Computed values

Formula; System; Theory; Remark; Result
Ta_6 supported on non-terminated Si(100) with a p(2×2) buckled-dimer structure; putative global minimum, unreacted with the surface; DFT-PBEsol; "the same calculation in r2SCAN+rVV10 missed its lab check; an atom lies within the surface; a larger cell may hold a lower, longer shape; rests on an intact structure that is metastable against reacting with the surface; the flat form isn't level"; "energy per atom relative to the bulk metal 0.94 eV; average binding energy per atom of the supported cluster, free-atom reference (positive = bound) 8.00 eV; dissociation energy into adsorbed 4-atom and 2-atom clusters 1.88 eV; dissociation energy into adsorbed 3-atom and 3-atom clusters 2.84 eV"
cluster of 4 Ag atoms on freestanding single-layer MoS2 with one S vacancy per 16 top-layer S sites; putative global minimum, unreacted with the surface; r²SCAN+rVV10; this method missed its lab check; "energy per atom relative to the bulk metal 0.99 eV; average binding energy per atom of the supported cluster, free-atom reference (positive = bound) 2.18 eV"
Co_2 on NH-terminated TiN(111), NH filling every site of the next N layer; putative global minimum, unreacted with the surface; r²SCAN+rVV10; "this method missed its lab check; rests on an intact structure that is metastable against reacting with the surface; an idealized termination; the reference is hcp Co, though this method puts fcc lower"; energy per atom relative to the bulk metal 1.79 eV
supported Ir cluster of 3 atoms on α-SiO2(101) (cristobalite) with 4.9 single SiOH/nm²; putative global minimum, unreacted with the surface; rev-vdW-DF2; "the same calculation in r2SCAN+rVV10 missed its lab check; rests on an intact structure that is metastable against reacting with the surface"; "energy per atom relative to the bulk metal 4.01 eV; average binding energy per atom of the supported cluster, free-atom reference (positive = bound) 3.69 eV"
supported Rh_3 cluster on bare m-HfO2(-111); putative global minimum, unreacted with the surface; rev-vdW-DF2; the same calculation in r2SCAN+rVV10 missed its lab check; "energy per atom relative to the bulk metal 2.44 eV; average binding energy per atom of the supported cluster, free-atom reference (positive = bound) 3.67 eV"